Relaxed structures from a DFT study of CH3 adsorbed on Mo(110) precovered with 5.3 Cl per nm²

They can include metastable forms and reference structures, such as a clean host or a free molecule. Learned potentials proposed many of the starting structures, and made any amorphous part.

A slab (CCl6H3Mo64), relaxed in rev-vdW-DF2 with the first 32 atoms held:
74
Lattice="10.9074 0 0 -3.6358 10.2836 0 0 0 22.5" pbc="T T F"
Mo 0 0 6
Mo 2.727 0 6
Mo 5.454 0 6
Mo 8.181 0 6
Mo -0.909 2.571 6
Mo 1.818 2.571 6
Mo 4.545 2.571 6
Mo 7.272 2.571 6
Mo -1.818 5.142 6
Mo 0.909 5.142 6
Mo 3.636 5.142 6
Mo 6.363 5.142 6
Mo -2.727 7.713 6
Mo 0 7.713 6
Mo 2.727 7.713 6
Mo 5.454 7.713 6
Mo 0.909 1.285 8.226
Mo 3.636 1.285 8.226
Mo 6.363 1.285 8.226
Mo 9.089 1.285 8.226
Mo 0 3.856 8.226
Mo 2.727 3.856 8.226
Mo 5.454 3.856 8.226
Mo 8.181 3.856 8.226
Mo -0.909 6.427 8.226
Mo 1.818 6.427 8.226
Mo 4.545 6.427 8.226
Mo 7.272 6.427 8.226
Mo -1.818 8.998 8.226
Mo 0.909 8.998 8.226
Mo 3.636 8.998 8.226
Mo 6.363 8.998 8.226
Mo -0.889 2.558 10.43
Mo 1.838 2.573 10.438
Mo 4.528 2.583 10.435
Mo 0.914 5.138 10.447
Mo 3.641 5.122 10.438
Mo 2.746 7.698 10.43
Mo 8.165 7.724 10.425
Mo 10.906 -0.001 10.476
Mo 7.277 2.574 10.48
Mo 6.365 5.146 10.463
Mo 9.084 5.142 10.478
Mo -0.002 7.717 10.478
Mo 5.454 7.714 10.477
Mo -0.912 10.28 10.463
Mo 1.817 10.277 10.48
Mo 4.565 10.269 10.535
Mo 6.286 1.34 12.548
Mo 0.866 1.337 12.568
Mo 2.737 3.849 12.56
Mo 8.279 3.766 12.608
Mo 0.039 3.884 12.629
Mo 1.805 6.382 12.629
Mo -0.942 6.45 12.594
Mo 4.481 6.45 12.568
Mo 1.027 8.935 12.607
Mo 3.618 1.267 12.709
Mo 5.465 3.879 12.709
Mo 7.312 6.386 12.654
Mo 6.528 8.882 12.693
Mo -1.765 8.974 12.654
Mo 9.052 1.32 12.761
Mo 3.591 9.022 12.761
C 0.271 5.593 14.347
Cl 10.609 0.419 14.575
Cl 7.339 0.595 14.61
Cl 3.854 3.06 14.606
Cl 7.084 4.707 14.58
Cl 4.96 7.855 14.575
Cl -0.258 9.749 14.58
H 0.228 4.53 14.73
H 1.259 5.987 14.73
H -0.496 6.135 14.948

A slab (CCl6H3Mo64), relaxed in rev-vdW-DF2 with the first 32 atoms held:
74
Lattice="10.9074 0 0 -3.6358 10.2836 0 0 0 22.5" pbc="T T F"
Mo 0 0 6
Mo 2.727 0 6
Mo 5.454 0 6
Mo 8.181 0 6
Mo -0.909 2.571 6
Mo 1.818 2.571 6
Mo 4.545 2.571 6
Mo 7.272 2.571 6
Mo -1.818 5.142 6
Mo 0.909 5.142 6
Mo 3.636 5.142 6
Mo 6.363 5.142 6
Mo -2.727 7.713 6
Mo 0 7.713 6
Mo 2.727 7.713 6
Mo 5.454 7.713 6
Mo 0.909 1.285 8.226
Mo 3.636 1.285 8.226
Mo 6.363 1.285 8.226
Mo 9.089 1.285 8.226
Mo 0 3.856 8.226
Mo 2.727 3.856 8.226
Mo 5.454 3.856 8.226
Mo 8.181 3.856 8.226
Mo -0.909 6.427 8.226
Mo 1.818 6.427 8.226
Mo 4.545 6.427 8.226
Mo 7.272 6.427 8.226
Mo -1.818 8.998 8.226
Mo 0.909 8.998 8.226
Mo 3.636 8.998 8.226
Mo 6.363 8.998 8.226
Mo 4.552 2.577 10.446
Mo 0.911 5.13 10.447
Mo -1.808 5.151 10.444
Mo 6.378 5.155 10.447
Mo 8.204 0.008 10.467
Mo 10.902 0.008 10.472
Mo 1.837 2.568 10.456
Mo 7.282 2.57 10.46
Mo 9.995 2.555 10.471
Mo 3.622 5.139 10.458
Mo 0.014 7.704 10.497
Mo 2.719 7.714 10.472
Mo 5.447 7.707 10.451
Mo 8.154 7.711 10.457
Mo -0.903 10.271 10.469
Mo 1.795 10.275 10.473
Mo 0.861 1.34 12.599
Mo 6.409 1.288 12.58
Mo 5.408 3.841 12.587
Mo 0.064 3.874 12.609
Mo 2.697 3.882 12.618
Mo 8.107 3.866 12.607
Mo -0.958 6.435 12.619
Mo 4.588 6.425 12.586
Mo 7.353 6.356 12.64
Mo -1.758 8.954 12.589
Mo 3.606 8.993 12.585
Mo 3.661 1.282 12.706
Mo 9.09 1.276 12.708
Mo 1.855 6.375 12.702
Mo 0.917 9.017 12.706
Mo 6.331 9.005 12.692
C 0.166 5.473 14.367
Cl 10.508 0.374 14.61
Cl 7.716 2.289 14.587
Cl 3.974 3.084 14.583
Cl 6.048 7.185 14.568
Cl 2.345 8.111 14.601
Cl -0.512 9.922 14.604
H 0.002 4.418 14.735
H -0.673 6.064 14.83
H 1.087 5.798 14.893

A slab (CCl6H3Mo64), relaxed in rev-vdW-DF2 with the first 32 atoms held:
74
Lattice="10.9074 0 0 -3.6358 10.2836 0 0 0 22.5" pbc="T T F"
Mo 0 0 6
Mo 2.727 0 6
Mo 5.454 0 6
Mo 8.181 0 6
Mo -0.909 2.571 6
Mo 1.818 2.571 6
Mo 4.545 2.571 6
Mo 7.272 2.571 6
Mo -1.818 5.142 6
Mo 0.909 5.142 6
Mo 3.636 5.142 6
Mo 6.363 5.142 6
Mo -2.727 7.713 6
Mo 0 7.713 6
Mo 2.727 7.713 6
Mo 5.454 7.713 6
Mo 0.909 1.285 8.226
Mo 3.636 1.285 8.226
Mo 6.363 1.285 8.226
Mo 9.089 1.285 8.226
Mo 0 3.856 8.226
Mo 2.727 3.856 8.226
Mo 5.454 3.856 8.226
Mo 8.181 3.856 8.226
Mo -0.909 6.427 8.226
Mo 1.818 6.427 8.226
Mo 4.545 6.427 8.226
Mo 7.272 6.427 8.226
Mo -1.818 8.998 8.226
Mo 0.909 8.998 8.226
Mo 3.636 8.998 8.226
Mo 6.363 8.998 8.226
Mo 1.796 2.575 10.421
Mo 7.285 2.553 10.445
Mo 0.017 7.688 10.437
Mo 2.746 7.716 10.443
Mo 5.434 7.734 10.44
Mo 0.01 0.01 10.456
Mo 8.183 0.006 10.479
Mo 4.556 2.558 10.48
Mo 9.992 2.584 10.474
Mo -1.813 5.148 10.496
Mo 0.906 5.142 10.46
Mo 3.635 5.139 10.454
Mo 6.362 5.14 10.478
Mo -2.728 7.72 10.489
Mo -0.908 10.28 10.486
Mo 1.81 10.271 10.458
Mo 3.563 1.348 12.575
Mo 9.12 1.283 12.578
Mo 0.134 3.842 12.624
Mo 2.801 3.846 12.626
Mo 5.522 3.819 12.588
Mo 1.73 6.456 12.586
Mo 7.186 6.455 12.552
Mo -1.729 8.919 12.579
Mo 3.625 8.985 12.56
Mo 0.864 1.302 12.666
Mo 6.363 1.292 12.726
Mo 8.15 3.857 12.732
Mo -0.909 6.403 12.748
Mo 4.505 6.404 12.724
Mo 0.941 9.001 12.657
Mo 6.365 9.021 12.728
C 0.475 5.546 14.392
Cl 4.731 0.406 14.567
Cl 7.974 2.043 14.617
Cl 4.269 4.609 14.598
Cl 8.229 5.628 14.606
H 1.526 5.898 14.641
Cl 4.778 8.202 14.604
Cl -2.892 9.864 14.571
H 0.477 4.451 14.698
H -0.142 6.039 15.163

A slab (CCl6H3Mo64), relaxed in rev-vdW-DF2 with the first 32 atoms held:
74
Lattice="10.9074 0 0 -3.6358 10.2836 0 0 0 22.5" pbc="T T F"
Mo 0 0 6
Mo 2.727 0 6
Mo 5.454 0 6
Mo 8.181 0 6
Mo -0.909 2.571 6
Mo 1.818 2.571 6
Mo 4.545 2.571 6
Mo 7.272 2.571 6
Mo -1.818 5.142 6
Mo 0.909 5.142 6
Mo 3.636 5.142 6
Mo 6.363 5.142 6
Mo -2.727 7.713 6
Mo 0 7.713 6
Mo 2.727 7.713 6
Mo 5.454 7.713 6
Mo 0.909 1.285 8.226
Mo 3.636 1.285 8.226
Mo 6.363 1.285 8.226
Mo 9.089 1.285 8.226
Mo 0 3.856 8.226
Mo 2.727 3.856 8.226
Mo 5.454 3.856 8.226
Mo 8.181 3.856 8.226
Mo -0.909 6.427 8.226
Mo 1.818 6.427 8.226
Mo 4.545 6.427 8.226
Mo 7.272 6.427 8.226
Mo -1.818 8.998 8.226
Mo 0.909 8.998 8.226
Mo 3.636 8.998 8.226
Mo 6.363 8.998 8.226
Mo 7.288 2.577 10.439
Mo -1.811 5.144 10.426
Mo -3.633 10.278 10.442
Mo 8.175 0.005 10.463
Mo -0.901 2.585 10.454
Mo 1.818 2.559 10.469
Mo 4.552 2.562 10.476
Mo 0.916 5.122 10.487
Mo 3.629 5.136 10.479
Mo 6.358 5.159 10.483
Mo -2.707 7.714 10.457
Mo 0.004 7.701 10.453
Mo 2.735 7.691 10.464
Mo 5.464 7.713 10.461
Mo -0.898 10.269 10.48
Mo 1.828 10.265 10.477
Mo 9.076 1.239 12.568
Mo 0.992 1.27 12.634
Mo 3.609 1.311 12.614
Mo 8.223 3.774 12.632
Mo -0.131 3.922 12.639
Mo 5.419 3.85 12.591
Mo -0.852 6.401 12.64
Mo 7.254 6.396 12.598
Mo 1.789 6.478 12.601
Mo 3.686 9.006 12.6
Mo 6.452 8.989 12.615
Mo -1.905 9.066 12.625
Mo 6.378 1.322 12.674
Mo 2.81 3.794 12.719
Mo 1.006 8.913 12.693
Mo 4.63 6.426 12.77
Cl 4.846 0.407 14.557
Cl 1.038 2.9 14.57
Cl 6.777 3.126 14.591
Cl 2.953 5.649 14.581
C 6.003 6.407 14.624
Cl -0.802 8.023 14.585
Cl 5.16 9.896 14.559
H 7.133 6.448 14.727
H 5.73 5.509 15.195
H 5.657 7.296 15.172

A slab (CCl6H3Mo64), relaxed in rev-vdW-DF2 with the first 32 atoms held:
74
Lattice="10.9074 0 0 -3.6358 10.2836 0 0 0 22.5" pbc="T T F"
Mo 0 0 6
Mo 2.727 0 6
Mo 5.454 0 6
Mo 8.181 0 6
Mo -0.909 2.571 6
Mo 1.818 2.571 6
Mo 4.545 2.571 6
Mo 7.272 2.571 6
Mo -1.818 5.142 6
Mo 0.909 5.142 6
Mo 3.636 5.142 6
Mo 6.363 5.142 6
Mo -2.727 7.713 6
Mo 0 7.713 6
Mo 2.727 7.713 6
Mo 5.454 7.713 6
Mo 0.909 1.285 8.226
Mo 3.636 1.285 8.226
Mo 6.363 1.285 8.226
Mo 9.089 1.285 8.226
Mo 0 3.856 8.226
Mo 2.727 3.856 8.226
Mo 5.454 3.856 8.226
Mo 8.181 3.856 8.226
Mo -0.909 6.427 8.226
Mo 1.818 6.427 8.226
Mo 4.545 6.427 8.226
Mo 7.272 6.427 8.226
Mo -1.818 8.998 8.226
Mo 0.909 8.998 8.226
Mo 3.636 8.998 8.226
Mo 6.363 8.998 8.226
Mo -0.893 2.561 10.413
Mo 4.532 2.583 10.446
Mo 0.898 5.143 10.443
Mo 6.376 5.131 10.449
Mo 8.163 7.723 10.45
Mo 0.013 0 10.475
Mo 5.452 -0.001 10.485
Mo 8.177 0.013 10.453
Mo 1.825 2.557 10.478
Mo 7.266 2.578 10.484
Mo 3.635 5.138 10.48
Mo 9.078 5.148 10.482
Mo -0.006 7.717 10.484
Mo 2.739 7.7 10.451
Mo 5.452 7.716 10.48
Mo -0.895 10.276 10.466
Mo 4.58 6.401 12.549
Mo 0.829 1.342 12.565
Mo 6.303 1.306 12.57
Mo 8.264 3.804 12.556
Mo 2.689 3.87 12.571
Mo -0.898 6.439 12.583
Mo 0.947 8.966 12.58
Mo 6.345 9.029 12.568
Mo 9.097 1.245 12.668
Mo 3.65 1.284 12.734
Mo 5.455 3.849 12.726
Mo 0.04 3.888 12.658
Mo 1.79 6.419 12.729
Mo 7.286 6.429 12.723
Mo -1.813 8.979 12.731
Mo 3.627 8.992 12.743
C 0.139 5.555 14.42
Cl 7.558 0.547 14.591
Cl 3.828 3.093 14.617
Cl 7.102 4.624 14.58
Cl 3.454 7.208 14.604
Cl 7.455 8.21 14.616
Cl -0.217 9.791 14.601
H 0.045 4.473 14.748
H 1.069 5.908 14.918
H -0.694 6.071 14.951

A slab (Cl6Mo64), relaxed in rev-vdW-DF2 with the first 32 atoms held:
70
Lattice="10.9074 0 0 -3.6358 10.2836 0 0 0 22.5" pbc="T T F"
Mo 0 0 6
Mo 2.727 0 6
Mo 5.454 0 6
Mo 8.181 0 6
Mo -0.909 2.571 6
Mo 1.818 2.571 6
Mo 4.545 2.571 6
Mo 7.272 2.571 6
Mo -1.818 5.142 6
Mo 0.909 5.142 6
Mo 3.636 5.142 6
Mo 6.363 5.142 6
Mo -2.727 7.713 6
Mo 0 7.713 6
Mo 2.727 7.713 6
Mo 5.454 7.713 6
Mo 0.909 1.285 8.226
Mo 3.636 1.285 8.226
Mo 6.363 1.285 8.226
Mo 9.089 1.285 8.226
Mo 0 3.856 8.226
Mo 2.727 3.856 8.226
Mo 5.454 3.856 8.226
Mo 8.181 3.856 8.226
Mo -0.909 6.427 8.226
Mo 1.818 6.427 8.226
Mo 4.545 6.427 8.226
Mo 7.272 6.427 8.226
Mo -1.818 8.998 8.226
Mo 0.909 8.998 8.226
Mo 3.636 8.998 8.226
Mo 6.363 8.998 8.226
Mo 1.799 2.582 10.414
Mo 7.286 2.556 10.446
Mo 0.019 7.702 10.413
Mo 5.44 7.727 10.448
Mo 0.012 0.004 10.453
Mo 2.728 0 10.492
Mo 8.181 0 10.479
Mo 4.55 2.565 10.491
Mo 9.991 2.583 10.472
Mo 0.909 5.142 10.464
Mo 3.641 5.13 10.464
Mo 6.363 5.142 10.487
Mo -1.823 5.155 10.464
Mo 2.734 7.701 10.472
Mo 8.176 7.719 10.491
Mo 1.807 10.28 10.455
Mo 9.12 1.281 12.569
Mo 3.552 1.367 12.568
Mo 0.105 3.802 12.572
Mo 5.516 3.837 12.588
Mo 7.213 6.447 12.586
Mo 1.714 6.482 12.573
Mo -1.732 8.92 12.568
Mo 3.608 9.001 12.569
Mo 0.866 1.287 12.668
Mo 6.364 1.283 12.727
Mo 2.723 3.893 12.668
Mo 8.166 3.863 12.736
Mo -0.903 6.392 12.669
Mo 4.554 6.416 12.732
Mo 0.953 8.996 12.668
Mo 6.365 9.006 12.727
Cl 4.715 0.421 14.561
Cl 7.963 2.076 14.601
Cl 4.238 4.614 14.584
Cl 8.498 5.668 14.582
Cl 4.771 8.206 14.599
Cl -2.893 9.863 14.563
